Calculated properties

product complex of the gas-phase abstraction Rh(acac)(cod) + OH → Rh(cyclo[CH2CH2CHCHCH2CHCHCH])(acac) + H2O, doublet; acac: acetylacetonate, cod: 1,5-cyclooctadiene by ωB97M-V//ωB97X-D3(BJ) (remark: not checked against measurements) => relative enthalpy ΔH at 298 K (isolated reactants taken as zero) -146.6 kJ mol⁻¹
intermediate in the gas-phase protonolysis reaction RhCl(PF3)2 + N2H4 → Rh(NH2NH)(PF3)2 + HCl, total spin 0, its only reacting bonds being the reactant-side H-N and the product-side Rh-N by r2SCAN-D4//ωB97X-D3(BJ) (remark: not checked against measurements) => relative enthalpy ΔH at 298 K (isolated reactants taken as zero) -67.9 kJ mol⁻¹
prereaction complex for Si(CH3)3(OCH3)(g) + SiF(OSiH3)3(g) → SiF(CH3)3(g) + Si(OCH3)(OSiH3)3(g), singlet; second reactant: a molecular model of a fluoride; surface modeled: silica by r2SCAN-D4//ωB97X-D3(BJ) (remark: not checked against measurements) => relative enthalpy ΔH at 298 K (isolated reactants taken as zero) -29.9 kJ mol⁻¹
product-complex minimum on the gas-phase potential energy surface for the protolysis NbF5 + HI → NbF4I + HF, multiplicity: singlet by PBE0-D3(BJ)//ωB97X-D3(BJ) (remark: not checked against measurements) => relative enthalpy ΔH at 298 K (isolated reactants taken as zero) 12.2 kJ mol⁻¹
intermediate of the gas-phase ligand exchange Rh(cod)Cp + AlCl3 → Rh(cod)Cl + AlCpCl2, singlet, with both the old and the new bonds; cod: 1,5-cyclooctadiene by PW6B95-D3(BJ)//ωB97X-D3(BJ) (remark: not checked against measurements) => relative enthalpy ΔH at 298 K (isolated reactants taken as zero) -51.8 kJ mol⁻¹
reactant complex of the gas-phase abstraction Ni(tmeda)Cl2 + SiH3 → Ni(tmeda)Cl + SiH3Cl, doublet; tmeda: tetramethylethylenediamine by r2SCAN-D4//ωB97X-D3(BJ) (remark: not checked against measurements) => relative enthalpy ΔH at 298 K (isolated reactants taken as zero) -129.2 kJ mol⁻¹
intermediate minimum on the potential energy surface for the gas-phase ligand exchange MoO2Cl2 + BH3 → MoH(O)2Cl + BH2Cl, in the singlet state, with the new bonds and those yet to be cleaved by PBE0-D3(BJ)//ωB97X-D3(BJ) (remark: not checked against measurements) => relative enthalpy ΔH at 298 K (isolated reactants taken as zero) -57.4 kJ mol⁻¹
intermediate minimum on the potential energy surface for the gas-phase ligand exchange HfF4 + Al(C2H5)3 → Hf(C2H5)F3 + Al(C2H5)2F, in the singlet state, with the new bonds and those yet to be cleaved by ωB97M-V//ωB97X-D3(BJ) (remark: not checked against measurements) => relative enthalpy ΔH at 298 K (isolated reactants taken as zero) -106.3 kJ mol⁻¹
intermediate of the gas-phase ligand exchange Pt(MeCp)(CH3)3 + AlH3 → PtH(CH3)3 + AlH2(MeCp), in the singlet state, with the new bonds and those yet to be cleaved by ωB97M-V//ωB97X-D3(BJ) (remark: not checked against measurements) => relative enthalpy ΔH at 298 K (isolated reactants taken as zero) -119.4 kJ mol⁻¹
reactant complex of the gas-phase ligand exchange Ni(CH2CHCH2)Cp + AlH3 → NiH(CH2CHCH2) + AlH2Cp, multiplicity: singlet by PW6B95-D3(BJ)//ωB97X-D3(BJ) (remark: not checked against measurements) => relative enthalpy ΔH at 298 K (isolated reactants taken as zero) -49.3 kJ mol⁻¹
reactant complex of the gas-phase abstraction Ti(N(CH3)2)4 + OH → Ti(CH3NCH2)(N(CH3)2)3 + H2O, calculated as a doublet by PBE0-D3(BJ)//ωB97X-D3(BJ) (remark: not checked against measurements) => relative enthalpy ΔH at 298 K (isolated reactants taken as zero) -199.2 kJ mol⁻¹
the product complex of the gas-phase ligand exchange Sc(MeCp)3 + AlH3 → ScH(MeCp)2 + AlH2(MeCp), singlet by r2SCAN-D4//ωB97X-D3(BJ) (remark: not checked against measurements) => relative enthalpy ΔH at 298 K (isolated reactants taken as zero) -152.1 kJ mol⁻¹
precursor complex in the gas-phase ligand metathesis of Ta(CH3)3Cl2 with Si2H6 giving TaH(CH3)2Cl2 and CH3SiH2SiH3, multiplicity: singlet by r2SCAN-D4//ωB97X-D3(BJ) (remark: not checked against measurements) => relative enthalpy ΔH at 298 K (isolated reactants taken as zero) -5.3 kJ mol⁻¹
pre-reactive complex for the oxidative addition reaction RhCl3 + SiH4 → RhH(SiH3)Cl3 in the gas phase, multiplicity: singlet by PBE0-D3(BJ)//ωB97X-D3(BJ) (remark: not checked against measurements; a ground state's spin is unsure) => relative enthalpy ΔH at 298 K (isolated reactants taken as zero) -56.9 kJ mol⁻¹
pre-reactive complex for the oxidative addition reaction NiCl2 + H2O → NiH(OH)Cl2 in the gas phase, 2S+1 = 3 by PBE0-D3(BJ)//ωB97X-D3(BJ) (remark: not checked against measurements) => relative enthalpy ΔH at 298 K (isolated reactants taken as zero) -79.0 kJ mol⁻¹
the reactant complex of the gas-phase ligand exchange TaF5 + SiH2Cl2 → TaHF4 + SiHCl2F, singlet by PBE0-D3(BJ)//ωB97X-D3(BJ) (remark: not checked against measurements) => relative enthalpy ΔH at 298 K (isolated reactants taken as zero) -25.2 kJ mol⁻¹
reactant complex of the gas-phase reaction Ru(C2H5)Cp(CO) + C6H5OH → RuH(OC6H5)(C2H5)Cp(CO), singlet; second reactant: a molecular model of a phenolic hydroxyl; surface modeled: an oxidised carbon mask, or a resist by PBE0-D3(BJ)//ωB97X-D3(BJ) (remark: not checked against measurements) => relative enthalpy ΔH at 298 K (isolated reactants taken as zero) -33.8 kJ mol⁻¹
reactant complex of the gas-phase protolysis Ir(MeCp)(cod) + HCl → Ir(cod)Cl + MeCpH, singlet; MeCpH: 1-methylcyclopentadiene, cod: 1,5-cyclooctadiene by r2SCAN-D4//ωB97X-D3(BJ) (remark: not checked against measurements) => relative enthalpy ΔH at 298 K (isolated reactants taken as zero) -34.3 kJ mol⁻¹
reactant complex of the gas-phase oxygen transfer MoCp2 + N2O → MoOCp2 + N2, 2S+1 = 3 by PW6B95-D3(BJ)//ωB97X-D3(BJ) (remark: not checked against measurements) => relative enthalpy ΔH at 298 K (isolated reactants taken as zero) -12.0 kJ mol⁻¹
product complex of the gas-phase oxygen transfer RhCp + N2O → RhOCp + N2, 2S+1 = 3 by PW6B95-D3(BJ)//ωB97X-D3(BJ) (remark: not checked against measurements) => relative enthalpy ΔH at 298 K (isolated reactants taken as zero) -224.0 kJ mol⁻¹
intermediate of the gas-phase ligand exchange NbCl5 + Al(N(CH3)2)3 → Nb(N(CH3)2)Cl4 + Al(N(CH3)2)2Cl, in the singlet state, with the new bonds and those yet to be cleaved by ωB97M-V//ωB97X-D3(BJ) (remark: not checked against measurements) => relative enthalpy ΔH at 298 K (isolated reactants taken as zero) -147.7 kJ mol⁻¹
pre-reactive complex for the oxidative addition reaction CuI + SiH2Cl2 → CuH(SiHCl2)I in the gas phase, multiplicity: singlet by PBE0-D3(BJ)//ωB97X-D3(BJ) (remark: not checked against measurements) => relative enthalpy ΔH at 298 K (isolated reactants taken as zero) -78.0 kJ mol⁻¹
product complex of the gas-phase ligand exchange AlCl3 + Al(N(CH3)2)3 → Al(N(CH3)2)Cl2 + Al(N(CH3)2)2Cl, multiplicity: singlet by PW6B95-D3(BJ)//ωB97X-D3(BJ) (remark: not checked against measurements) => relative enthalpy ΔH at 298 K (isolated reactants taken as zero) -295.6 kJ mol⁻¹
reactant complex of the gas-phase oxidative addition Ru(tmm)(CO)2 + NH3 → RuH(NH2)(tmm)(CO)2, singlet; tmm: trimethylenemethane by r2SCAN-D4//ωB97X-D3(BJ) (remark: not checked against measurements) => relative enthalpy ΔH at 298 K (isolated reactants taken as zero) -120.7 kJ mol⁻¹
pre-reactive complex for the oxidative addition reaction Ru(CO)4 + SiH2Cl2 → Ru(SiH2Cl)Cl(CO)4 in the gas phase, multiplicity: singlet by r2SCAN-D4//ωB97X-D3(BJ) (remark: not checked against measurements) => relative enthalpy ΔH at 298 K (isolated reactants taken as zero) -28.1 kJ mol⁻¹
reactant complex of the gas-phase reaction MoH2Cp2 + Si(OH)(OSiH3)3 → MoH(OSi(OSiH3)3)Cp2 + H2, singlet; second reactant: a molecular model of a lone silanol; surface modeled: silica by r2SCAN-D4//ωB97X-D3(BJ) (remark: not checked against measurements) => relative enthalpy ΔH at 298 K (isolated reactants taken as zero) -47.5 kJ mol⁻¹
Al(CH3)3···SiH(OSiH3)3 reactant complex leading to Al(Si(OSiH3)3)(CH3)2 and CH4 in the gas phase, singlet; second reactant: a molecular model of a hydride; surface modeled: silica by ωB97M-V//ωB97X-D3(BJ) (remark: not checked against measurements) => relative enthalpy ΔH at 298 K (isolated reactants taken as zero) -60.1 kJ mol⁻¹
intermediate minimum on the potential energy surface for the gas-phase ligand exchange MoO2Br2 + BH3 → MoH(O)2Br + BH2Br, in the singlet state, with the new bonds and those yet to be cleaved by PBE0-D3(BJ)//ωB97X-D3(BJ) (remark: not checked against measurements) => relative enthalpy ΔH at 298 K (isolated reactants taken as zero) -60.5 kJ mol⁻¹
prereaction complex for CH3CH2OH(g) + Si(OCH3)(OSiH3)3(g) → CH3OH(g) + Si(OSiH3)3(OCH2CH3)(g), singlet; second reactant: a molecular model of a methoxy group; surface modeled: silica by PBE0-D3(BJ)//ωB97X-D3(BJ) (remark: not checked against measurements) => relative enthalpy ΔH at 298 K (isolated reactants taken as zero) -28.8 kJ mol⁻¹
reactant complex of the gas-phase reaction HfCp2Cl2 + SiH(OSiH3)3 → Hf(Si(OSiH3)3)CpCl2 + CpH, singlet; second reactant: a molecular model of a hydride; surface modeled: silica by ωB97M-V//ωB97X-D3(BJ) (remark: not checked against measurements) => relative enthalpy ΔH at 298 K (isolated reactants taken as zero) -29.8 kJ mol⁻¹
reactant complex of the gas-phase abstraction Pt(MeCp)(CH3)3 + NH2 → Pt(MeCp)(CH2)(CH3)2 + NH3, calculated as a doublet by r2SCAN-D4//ωB97X-D3(BJ) (remark: not checked against measurements) => relative enthalpy ΔH at 298 K (isolated reactants taken as zero) -10.3 kJ mol⁻¹
reactant complex of the gas-phase ligand exchange Ru(EtCp)2 + AlH3 → RuH(EtCp) + AlH2(EtCp), multiplicity: singlet by r2SCAN-D4//ωB97X-D3(BJ) (remark: not checked against measurements) => relative enthalpy ΔH at 298 K (isolated reactants taken as zero) -45.7 kJ mol⁻¹